DFT results

AsGa5N2P2 (Imm2)
functional: PBEsol
polycrystalline transverse sound velocity: 3.404 km/s
Debye temperature derived from elastic moduli: 442.4 K

As3N4O4Sb (P1)
functional: MACE-MPA-0 (machine-learned potential)
polycrystalline transverse sound velocity: 2.073 km/s
Debye temperature derived from elastic moduli: 263.5 K

AgAlSeSiTe3 (P1)
functional: MACE-MPA-0 (machine-learned potential)
polycrystalline transverse sound velocity: 1.775 km/s
Debye temperature derived from elastic moduli: 188.7 K

Cd4S2SeTe (I-4)
functional: r²SCAN
polycrystalline transverse sound velocity: 1.732 km/s
Debye temperature derived from elastic moduli: 190.2 K

HfZr3Ti4Mn4Ru4 (P-43m)
functional: MACE-MPA-0 (machine-learned potential)
polycrystalline transverse sound velocity: 2.954 km/s
Debye temperature derived from elastic moduli: 393.5 K

CrRu10V (P1)
functional: MACE-MPA-0 (machine-learned potential)
polycrystalline transverse sound velocity: 3.747 km/s
Debye temperature derived from elastic moduli: 519.0 K

Br4CsIn2Rb (C2)
functional: MACE-MPA-0 (machine-learned potential)
remark: doubtful: it relaxed to a cell whose proportions differ from the given one's by over 8%
polycrystalline transverse sound velocity: 1.003 km/s
Debye temperature derived from elastic moduli: 94.19 K

GaIn3PdSr (Cm)
functional: r²SCAN
polycrystalline transverse sound velocity: 1.956 km/s
Debye temperature derived from elastic moduli: 227.1 K

Al6AsN4P (Cm)
functional: MACE-MPA-0 (machine-learned potential)
polycrystalline transverse sound velocity: 4.225 km/s
Debye temperature derived from elastic moduli: 590.8 K

Ag2Au8GaIn (C2/m)
functional: PET-MAD-S 1.6 (machine-learned potential)
polycrystalline transverse sound velocity: 0.936 km/s
Debye temperature derived from elastic moduli: 121.5 K

FH4Na5 (C2/m)
functional: PBEsol
polycrystalline transverse sound velocity: 3.580 km/s
Debye temperature derived from elastic moduli: 494.4 K

As3Fe2Ge5P5Si3 (P1)
functional: PET-OMat-S (machine-learned potential)
polycrystalline transverse sound velocity: 3.734 km/s
Debye temperature derived from elastic moduli: 469.1 K

Au2Bi3InPd10 (Pmmm)
functional: PET-OMAD-S (machine-learned potential)
polycrystalline transverse sound velocity: 1.641 km/s
Debye temperature derived from elastic moduli: 214.8 K

Au6BiSb3Sn2 (Amm2)
functional: r²SCAN
polycrystalline transverse sound velocity: 1.325 km/s
Debye temperature derived from elastic moduli: 155.2 K

Al2N6Sc3Y (Pm)
functional: PET-MAD-S 1.6 (machine-learned potential)
polycrystalline transverse sound velocity: 4.709 km/s
Debye temperature derived from elastic moduli: 686.3 K

GaGeMn (P4/nmm)
functional: r²SCAN
polycrystalline transverse sound velocity: 2.727 km/s
Debye temperature derived from elastic moduli: 354.1 K